Relaxed structures from a DFT study of interstitial Ru at the 90° Shockley partial in Si (Fd-3m)

They can include metastable forms and reference structures, such as a clean host or a free molecule. Learned potentials proposed many of the starting structures, and made any amorphous part.

The defect in the dipole's cell (RuSi576, charge -2), relaxed in r2SCAN:
577
Lattice="18.8602 -18.9094 0.0129 21.0645 18.9094 -0.0214 0 0 15.3992" pbc="T T T"
Si 19.637 -16.153 0.014
Si 21.825 -15.349 0.017
Si 15.047 -13.026 0.011
Si 21.738 -12.991 0.013
Si 17.27 -12.223 0.014
Si 23.923 -12.156 0.013
Si 10.543 -9.886 0.016
Si 17.254 -9.853 0.012
Si 23.905 -9.812 0.01
Si 19.479 -9.061 0.012
Si 19.518 -6.698 0.013
Si 26.148 -6.675 0.004
Si 8.26 -5.887 0.009
Si 15.068 -5.902 0.006
Si 21.745 -5.906 0.011
Si 28.362 -5.881 0.027
Si 15.168 -3.535 0.006
Si 21.856 -3.546 0.012
Si 28.455 -3.523 0.039
Si 3.683 -2.759 0.019
Si 17.442 -2.759 0.008
Si 24.09 -2.754 0.007
Si 17.739 -0.409 0.016
Si 1.087 0.393 0.027
Si 19.978 0.393 0
Si 33.953 2.598 0.007
Si 20.258 2.743 0.009
Si 7.339 2.791 0.001
Si 13.742 2.895 0.019
Si 29.328 3.409 -0.007
Si 22.508 3.536 0.01
Si 15.951 3.607 0.009
Si 29.355 5.791 0.022
Si 16.013 5.943 0.012
Si 22.62 5.895 0.006
Si 31.599 6.623 0.003
Si 18.226 6.707 0.005
Si 24.866 6.669 0.009
Si 24.895 9.037 0.003
Si 11.643 9.07 -0.005
Si 18.249 9.052 0.007
Si 13.845 9.843 0.03
Si 20.459 9.842 0
Si 27.13 9.826 0.013
Si 20.426 12.197 -0.003
Si 27.103 12.201 0
Si 16.026 12.933 -0.006
Si 22.634 12.99 -0.005
Si 22.541 15.349 -0.008
Si 18.135 16.095 -0.013
Si 3.352 -0.399 0.079
Si 7.631 0.428 0.07
Ru 31.474 2.158 0.103
Si 13.821 12.179 0.065
Si 30.636 -2.608 0.161
Si 13.348 0.613 0.265
Si 31.244 -0.275 0.767
Si 11.134 0.617 1.256
Si 33.406 -0.616 1.691
Si 11.72 -3.428 1.806
Si 10.577 2.869 1.761
Si 16.295 -16.157 1.914
Si 18.502 -15.359 1.934
Si 18.413 -13.001 1.934
Si 25.025 -12.956 1.923
Si 13.881 -12.262 1.932
Si 20.62 -12.207 1.935
Si 13.892 -9.872 1.926
Si 20.592 -9.851 1.933
Si 27.19 -9.81 1.909
Si 16.128 -9.067 1.937
Si 22.799 -9.05 1.936
Si 29.407 -9.077 1.928
Si 9.43 -9.047 1.94
Si 29.406 -6.755 1.934
Si 16.168 -6.691 1.941
Si 22.83 -6.703 1.935
Si 9.435 -6.643 1.929
Si 18.413 -5.91 1.939
Si 25.043 -5.922 1.929
Si 11.687 -5.828 1.868
Si 25.132 -3.577 1.932
Si 4.836 -3.536 1.948
Si 18.52 -3.546 1.943
Si 33.768 -2.902 1.941
Si 20.771 -2.754 1.934
Si 14.057 -2.704 1.909
Si 27.584 -0.481 1.918
Si 21.049 -0.402 1.919
Si 23.321 0.388 1.873
Si 37.714 0.392 1.904
Si 23.627 2.738 1.922
Si 4.075 2.761 1.932
Si 16.963 2.755 1.939
Si 32.676 3.383 1.9
Si 19.191 3.542 1.935
Si 25.925 3.477 1.907
Si 6.226 3.61 1.905
Si 12.71 3.732 1.923
Si 32.715 5.781 1.922
Si 19.297 5.897 1.931
Si 25.996 5.856 1.921
Si 12.733 6.04 1.933
Si 28.256 6.628 1.949
Si 14.947 6.745 1.937
Si 21.523 6.691 1.929
Si 8.342 6.776 1.863
Si 28.265 9.024 1.938
Si 14.95 9.074 1.947
Si 21.558 9.05 1.928
Si 17.155 9.843 1.933
Si 23.783 9.84 1.925
Si 17.121 12.183 1.932
Si 23.758 12.206 1.923
Si 19.316 12.975 1.928
Si 25.981 13.007 1.925
Si 19.224 15.321 1.922
Si 21.403 16.139 1.916
Si 21.085 18.499 1.924
Si 31.583 -5.942 2.011
Si 27.343 -2.818 1.96
Si 7.06 -2.707 1.956
Si 14.529 -0.375 2.011
Si 4.483 0.414 1.998
Si 16.745 0.4 1.963
Si 30.213 2.527 2.05
Si 31.56 -3.6 2.065
Si 6.795 -0.34 2.105
Si 29.733 0.261 2.467
Si 11.235 -0.343 3.463
Si 34.284 0.34 3.686
Si 9.468 3.688 3.695
Si 15.056 -13.025 3.847
Si 26.087 -9.07 3.843
Si 12.774 -9.037 3.843
Si 12.793 -6.638 3.824
Si 10.66 -2.651 3.754
Si 24.292 -0.407 3.838
Si 36.585 -0.419 3.788
Si 1.108 0.402 3.843
Si 26.509 0.363 3.801
Si 33.956 2.701 3.772
Si 13.682 2.783 3.829
Si 22.521 3.533 3.844
Si 36.188 3.516 3.818
Si 22.631 5.897 3.848
Si 9.45 6.014 3.765
Si 31.611 6.639 3.845
Si 24.879 6.676 3.84
Si 24.912 9.053 3.844
Si 27.147 12.251 3.846
Si 22.623 12.981 3.846
Si 22.524 15.338 3.84
Si 18.114 16.141 3.838
Si 19.638 -16.15 3.86
Si 21.825 -15.346 3.866
Si 21.73 -12.996 3.86
Si 17.279 -12.224 3.857
Si 23.922 -12.197 3.858
Si 10.544 -9.872 3.864
Si 17.258 -9.857 3.857
Si 23.888 -9.854 3.857
Si 19.483 -9.067 3.858
Si 19.52 -6.706 3.858
Si 26.093 -6.744 3.856
Si 28.308 -6.039 3.861
Si 15.054 -5.874 3.864
Si 21.744 -5.909 3.859
Si 8.324 -5.807 3.863
Si 28.326 -3.735 3.877
Si 21.85 -3.553 3.856
Si 34.825 -3.624 3.887
Si 15.128 -3.497 3.871
Si 8.312 -3.392 3.853
Si 3.658 -2.766 3.863
Si 24.077 -2.763 3.854
Si 17.421 -2.745 3.869
Si 3.339 -0.405 3.868
Si 17.721 -0.395 3.924
Si 13.43 0.425 3.902
Si 19.992 0.392 3.875
Si 20.27 2.744 3.857
Si 26.99 2.697 3.879
Si 7.296 2.895 3.856
Si 15.897 3.555 3.858
Si 29.36 5.833 3.908
Si 15.989 5.909 3.86
Si 18.207 6.684 3.854
Si 11.642 6.782 3.853
Si 18.238 9.033 3.853
Si 11.638 9.103 3.86
Si 13.851 9.841 3.873
Si 20.448 9.83 3.853
Si 27.151 9.86 3.852
Si 13.832 12.169 3.897
Si 20.418 12.184 3.851
Si 16.025 12.949 3.868
Si 29.328 3.439 3.969
Si 30.465 -2.88 4.052
Si 7.709 0.605 4.121
Si 29.86 -0.672 4.635
Si 9.911 0.61 5.124
Si 27.65 -0.63 5.574
Si 10.445 2.855 5.628
Si 11.711 -3.438 5.739
Si 33.413 -0.433 5.706
Si 37.711 0.392 5.703
Si 8.355 6.75 5.716
Si 21.114 18.508 5.743
Si 16.29 -16.159 5.771
Si 18.5 -15.364 5.786
Si 18.407 -13.004 5.786
Si 25.022 -12.944 5.796
Si 13.935 -12.22 5.777
Si 20.616 -12.214 5.788
Si 20.583 -9.858 5.787
Si 13.911 -9.842 5.767
Si 27.194 -9.827 5.764
Si 16.146 -9.056 5.78
Si 22.791 -9.066 5.782
Si 29.4 -9.062 5.799
Si 9.428 -9.049 5.789
Si 16.179 -6.688 5.779
Si 22.812 -6.721 5.786
Si 29.399 -6.741 5.809
Si 9.432 -6.649 5.787
Si 25.022 -5.953 5.782
Si 18.423 -5.911 5.783
Si 11.681 -5.836 5.763
Si 18.531 -3.551 5.782
Si 25.077 -3.621 5.788
Si 4.821 -3.55 5.778
Si 27.283 -2.914 5.785
Si 20.781 -2.756 5.784
Si 33.707 -2.797 5.784
Si 7.031 -2.709 5.769
Si 14.018 -2.698 5.82
Si 21.056 -0.406 5.796
Si 4.326 0.408 5.817
Si 16.586 0.406 5.848
Si 23.291 0.398 5.781
Si 16.948 2.75 5.786
Si 23.592 2.749 5.782
Si 4.078 2.772 5.778
Si 19.184 3.534 5.777
Si 25.865 3.519 5.776
Si 32.863 3.494 5.761
Si 6.235 3.63 5.799
Si 12.656 3.589 5.755
Si 12.701 5.935 5.764
Si 19.294 5.892 5.777
Si 25.973 5.888 5.778
Si 32.777 5.87 5.766
Si 14.912 6.706 5.784
Si 21.523 6.681 5.772
Si 28.23 6.665 5.803
Si 14.932 9.048 5.796
Si 21.557 9.041 5.774
Si 28.255 9.05 5.786
Si 17.146 9.811 5.779
Si 23.782 9.83 5.769
Si 17.123 12.15 5.776
Si 23.753 12.195 5.766
Si 19.308 12.982 5.771
Si 25.972 12.997 5.767
Si 19.22 15.34 5.765
Si 21.408 16.143 5.766
Si 31.607 -6.006 5.854
Si 31.584 -3.689 5.914
Si 6.533 -0.374 5.879
Si 14.264 -0.336 5.949
Si 30.632 2.68 5.873
Si 31.228 0.372 6.194
Si 9.817 -0.372 7.308
Si 10.41 -2.681 7.596
Si 26.745 0.328 7.569
Si 34.516 0.365 7.597
Si 9.463 3.678 7.588
Si 9.441 6.001 7.644
Si 19.643 -16.151 7.711
Si 21.829 -15.349 7.715
Si 15.066 -13.006 7.71
Si 21.737 -12.992 7.713
Si 17.287 -12.21 7.714
Si 23.921 -12.162 7.713
Si 10.546 -9.875 7.714
Si 17.259 -9.844 7.712
Si 23.899 -9.82 7.711
Si 12.783 -9.062 7.696
Si 19.484 -9.058 7.713
Si 26.107 -9.036 7.69
Si 12.813 -6.675 7.674
Si 19.518 -6.697 7.714
Si 26.13 -6.697 7.707
Si 8.26 -5.882 7.709
Si 15.069 -5.902 7.706
Si 21.745 -5.906 7.713
Si 28.344 -5.928 7.731
Si 28.39 -3.583 7.742
Si 34.81 -3.637 7.684
Si 8.187 -3.509 7.698
Si 15.168 -3.535 7.706
Si 21.85 -3.547 7.716
Si 3.685 -2.758 7.717
Si 17.441 -2.76 7.708
Si 24.083 -2.757 7.711
Si 17.734 -0.409 7.717
Si 24.433 -0.411 7.654
Si 36.73 -0.413 7.656
Si 1.101 0.396 7.723
Si 19.972 0.393 7.701
Si 20.251 2.743 7.707
Si 27.015 2.691 7.663
Si 34.008 2.703 7.704
Si 7.339 2.791 7.7
Si 13.74 2.896 7.718
Si 29.331 3.424 7.727
Si 22.498 3.538 7.704
Si 36.222 3.537 7.696
Si 15.948 3.61 7.708
Si 29.356 5.825 7.714
Si 16.011 5.947 7.71
Si 22.615 5.897 7.702
Si 31.609 6.63 7.696
Si 11.645 6.744 7.686
Si 18.226 6.704 7.704
Si 24.86 6.676 7.702
Si 18.249 9.048 7.705
Si 24.892 9.043 7.7
Si 11.643 9.066 7.696
Si 13.85 9.827 7.732
Si 20.458 9.843 7.697
Si 27.124 9.837 7.706
Si 20.426 12.198 7.694
Si 27.101 12.21 7.697
Si 16.024 12.937 7.69
Si 22.634 12.99 7.693
Si 22.543 15.349 7.689
Si 18.108 16.13 7.687
Si 3.361 -0.398 7.776
Si 7.633 0.428 7.769
Si 13.829 12.157 7.769
Si 30.605 -2.843 7.867
Si 13.348 0.613 7.965
Si 31.148 -0.598 8.383
Si 11.134 0.617 8.957
Si 33.359 -0.611 9.371
Si 11.72 -3.427 9.505
Si 10.576 2.869 9.461
Si 16.329 -16.151 9.632
Si 18.527 -15.35 9.637
Si 18.42 -12.993 9.638
Si 25.024 -12.958 9.624
Si 13.893 -12.268 9.638
Si 20.627 -12.201 9.637
Si 13.889 -9.874 9.63
Si 20.597 -9.845 9.635
Si 27.188 -9.815 9.612
Si 16.129 -9.071 9.64
Si 29.406 -9.088 9.632
Si 9.431 -9.044 9.64
Si 22.805 -9.043 9.637
Si 29.403 -6.768 9.644
Si 16.165 -6.693 9.643
Si 22.836 -6.693 9.637
Si 9.435 -6.64 9.628
Si 18.412 -5.912 9.641
Si 25.051 -5.909 9.632
Si 11.687 -5.827 9.568
Si 25.145 -3.558 9.636
Si 4.837 -3.535 9.646
Si 18.517 -3.548 9.645
Si 33.755 -2.904 9.63
Si 20.768 -2.756 9.638
Si 14.057 -2.703 9.61
Si 21.04 -0.404 9.622
Si 27.608 -0.431 9.597
Si 23.308 0.387 9.578
Si 37.734 0.399 9.597
Si 23.607 2.738 9.615
Si 4.076 2.761 9.632
Si 16.96 2.757 9.638
Si 32.733 3.368 9.635
Si 19.187 3.542 9.634
Si 25.896 3.491 9.604
Si 6.226 3.609 9.605
Si 12.71 3.732 9.624
Si 32.716 5.786 9.622
Si 19.296 5.896 9.63
Si 25.983 5.869 9.617
Si 12.733 6.04 9.635
Si 28.241 6.647 9.643
Si 14.948 6.744 9.64
Si 21.521 6.691 9.627
Si 8.341 6.771 9.565
Si 21.557 9.05 9.625
Si 28.261 9.04 9.625
Si 17.156 9.84 9.629
Si 23.782 9.841 9.625
Si 17.123 12.18 9.625
Si 23.758 12.206 9.622
Si 19.315 12.981 9.62
Si 25.981 13.009 9.625
Si 19.219 15.331 9.61
Si 21.404 16.139 9.611
Si 21.099 18.499 9.613
Si 31.595 -5.998 9.729
Si 27.361 -2.786 9.669
Si 7.061 -2.706 9.655
Si 14.528 -0.374 9.711
Si 4.488 0.415 9.698
Si 16.744 0.401 9.664
Si 30.371 2.65 9.712
Si 14.952 9.072 9.655
Si 31.573 -3.673 9.806
Si 6.798 -0.339 9.805
Si 29.801 0.343 10.032
Si 11.233 -0.343 11.164
Si 34.305 0.314 11.374
Si 9.467 3.687 11.397
Si 26.091 -9.062 11.544
Si 12.772 -9.039 11.546
Si 12.791 -6.639 11.524
Si 10.66 -2.651 11.454
Si 24.3 -0.404 11.534
Si 36.606 -0.428 11.465
Si 1.112 0.402 11.539
Si 26.518 0.371 11.491
Si 33.988 2.674 11.535
Si 13.682 2.783 11.53
Si 22.515 3.535 11.545
Si 36.208 3.512 11.526
Si 22.628 5.899 11.548
Si 9.45 6.012 11.467
Si 24.877 6.677 11.546
Si 24.911 9.054 11.544
Si 20.449 9.828 11.55
Si 20.419 12.182 11.544
Si 27.146 12.249 11.544
Si 22.624 12.98 11.544
Si 22.525 15.337 11.537
Si 18.123 16.133 11.534
Si 19.646 -16.149 11.566
Si 21.831 -15.344 11.568
Si 15.058 -13.027 11.56
Si 21.732 -12.993 11.563
Si 17.28 -12.224 11.561
Si 23.924 -12.193 11.559
Si 10.543 -9.88 11.56
Si 17.26 -9.857 11.56
Si 23.892 -9.849 11.559
Si 19.484 -9.065 11.56
Si 19.522 -6.705 11.56
Si 26.101 -6.734 11.557
Si 28.315 -6.022 11.565
Si 15.052 -5.876 11.565
Si 21.747 -5.907 11.56
Si 8.323 -5.808 11.563
Si 28.349 -3.711 11.579
Si 21.854 -3.551 11.558
Si 34.834 -3.631 11.572
Si 15.126 -3.498 11.571
Si 8.312 -3.392 11.553
Si 3.659 -2.768 11.561
Si 24.082 -2.758 11.557
Si 17.419 -2.746 11.57
Si 3.342 -0.406 11.565
Si 17.72 -0.395 11.626
Si 13.429 0.425 11.603
Si 19.991 0.392 11.58
Si 20.266 2.744 11.555
Si 26.955 2.707 11.565
Si 7.295 2.894 11.557
Si 29.269 3.476 11.609
Si 15.898 3.555 11.561
Si 15.99 5.907 11.563
Si 29.335 5.854 11.597
Si 31.604 6.626 11.557
Si 18.208 6.684 11.554
Si 11.642 6.78 11.556
Si 18.239 9.033 11.552
Si 11.639 9.1 11.565
Si 13.853 9.835 11.587
Si 27.15 9.858 11.552
Si 13.836 12.162 11.627
Si 16.029 12.943 11.559
Si 30.478 -2.831 11.744
Si 7.707 0.604 11.823
Si 29.925 -0.564 12.258
Si 9.909 0.609 12.825
Si 27.708 -0.591 13.249
Si 10.445 2.854 13.329
Si 11.71 -3.439 13.439
Si 33.494 -0.487 13.391
Si 37.714 0.383 13.397
Si 30.631 2.729 13.352
Si 8.356 6.755 13.417
Si 21.114 18.506 13.435
Si 16.286 -16.169 13.489
Si 18.496 -15.369 13.489
Si 18.406 -13.008 13.49
Si 25.023 -12.942 13.497
Si 13.927 -12.215 13.482
Si 20.615 -12.213 13.489
Si 20.587 -9.856 13.488
Si 13.912 -9.841 13.468
Si 27.198 -9.82 13.464
Si 9.428 -9.056 13.49
Si 16.145 -9.054 13.482
Si 22.795 -9.059 13.483
Si 29.402 -9.051 13.5
Si 9.433 -6.654 13.485
Si 16.18 -6.687 13.479
Si 22.823 -6.712 13.486
Si 29.404 -6.727 13.512
Si 18.424 -5.909 13.483
Si 25.033 -5.934 13.482
Si 11.68 -5.838 13.463
Si 4.82 -3.554 13.478
Si 18.533 -3.55 13.482
Si 25.107 -3.598 13.487
Si 27.318 -2.877 13.485
Si 20.783 -2.755 13.483
Si 33.733 -2.829 13.478
Si 7.029 -2.71 13.47
Si 14.017 -2.698 13.52
Si 21.067 -0.405 13.496
Si 4.321 0.407 13.519
Si 16.586 0.406 13.549
Si 23.306 0.398 13.483
Si 16.951 2.749 13.487
Si 23.592 2.75 13.479
Si 4.079 2.772 13.481
Si 19.187 3.535 13.479
Si 25.862 3.514 13.487
Si 32.845 3.501 13.464
Si 6.235 3.632 13.5
Si 12.657 3.587 13.456
Si 12.702 5.933 13.465
Si 19.295 5.894 13.479
Si 25.974 5.883 13.48
Si 32.775 5.865 13.478
Si 14.913 6.703 13.488
Si 21.525 6.681 13.475
Si 28.23 6.66 13.518
Si 14.934 9.044 13.505
Si 21.558 9.042 13.474
Si 28.255 9.043 13.484
Si 17.146 9.811 13.478
Si 23.783 9.828 13.472
Si 17.125 12.15 13.475
Si 23.753 12.193 13.467
Si 19.314 12.971 13.466
Si 25.974 12.991 13.468
Si 19.231 15.322 13.457
Si 21.412 16.141 13.463
Si 31.598 -5.952 13.561
Si 31.573 -3.618 13.64
Si 6.529 -0.375 13.581
Si 14.264 -0.336 13.649
Si 31.375 0.459 13.737
Si 9.815 -0.374 15.009
Si 10.409 -2.683 15.296
Si 36.769 -0.464 15.35
Si 26.786 0.332 15.269
Si 34.583 0.312 15.299
Si 9.463 3.679 15.288
Si 9.441 6.002 15.343
Si 12.778 -9.063 15.395
Si 26.114 -9.019 15.388
Si 12.812 -6.677 15.374
Si 34.826 -3.646 15.393
Si 8.186 -3.513 15.397
Si 24.462 -0.411 15.352
Si 27.045 2.692 15.358
Si 36.145 3.507 15.383
Si 11.645 6.747 15.385
